First-principles data

1. thortveitite-type Sc2Ge2O7: DFT-r2SCAN volume 12.5 Å³ per atom